Computed values

formula & space group & method & result & measured \\
\hline
C14 Laves phase YbCd$_{2}$ & - & r²SCAN & density 9.12 g/cm³; energy above competing phases 5 meV/atom; cohesive energy 1.75 eV/atom; states at Fermi level 0.72 per eV per atom & - \\
Y$_{2}$ScGa$_{6}$ & P6/mmm, no. 191 & r²SCAN & density 5.88 g/cm³; energy above competing phases 28 meV/atom; cohesive energy 3.95 eV/atom; states at Fermi level 0.38 per eV per atom & - \\
Bi$_{2}$In$_{2}$Te$_{2}$Se$_{3}$ & R$\bar{3}$m, no. 166 & optB86b-vdW & density 6.66 g/cm³; states at Fermi level 0.01 per eV per atom & - \\
BaPd$_{4}$Ge$_{12}$ & Im$\bar{3}$, no. 204 & r²SCAN & density 7.18 g/cm³; energy above competing phases 99 meV/atom; cohesive energy 4.04 eV/atom; states at Fermi level 0.48 per eV per atom & - \\
Br2ClF & P21/m & r²SCAN+rVV10 & density 3.52 g/cm³; energy above competing phases 73 meV/atom; cohesive energy 1.61 eV/atom & - \\
In$_{2}$ZrBr$_{6}$ & Fm$\bar{3}$m, no. 225 & r²SCAN+rVV10 & density 4.68 g/cm³; energy above competing phases 20 meV/atom; cohesive energy 3.46 eV/atom & - \\
Mg$_{6}$V$_{4}$As$_{2}$O$_{21}$ & C2, no. 5 & r²SCAN & density 3.51 g/cm³; energy above competing phases 9 meV/atom; cohesive energy 5.39 eV/atom & - \\
MgCu2-type YNi$_{2}$ & - & r²SCAN & density 7.59 g/cm³; energy above competing phases 5 meV/atom; cohesive energy 4.84 eV/atom; states at Fermi level 0.39 per eV per atom & - \\
AcLi$_2$RbF$_6$ & P4/mmm, tetragonal & r²SCAN & density 5.93 g/cm³; energy above competing phases 21 meV/atom; cohesive energy 4.94 eV/atom & - \\
RhSn2 & Cmce & r²SCAN & density 9.19 g/cm³; energy above competing phases -34 meV/atom; cohesive energy 4.39 eV/atom; states at Fermi level 0.29 per eV per atom & RhSn2 (CoGe2 type): density 9.39 g/cm³ (low-temperature form) \\
BaCO$_{3}$ & R32, no. 155 & r²SCAN & density 3.85 g/cm³; cohesive energy 6.01 eV/atom & BaCO3 (witherite, Pnma): density 4.29 g/cm³ (specific gravity) \\
RbBrF$_{2}$ & R$\bar{3}$m, no. 166 & r²SCAN+rVV10 & density 3.24 g/cm³; energy above competing phases -8 meV/atom; cohesive energy 2.91 eV/atom & - \\